Crystal  Space group  System  Theory  Remark  Volume per atom [Å3/atom]
CoLi2O4Ti  P1  P1 site ordering  MACE-MPA-0 (machine-learned potential)  not the ground state  9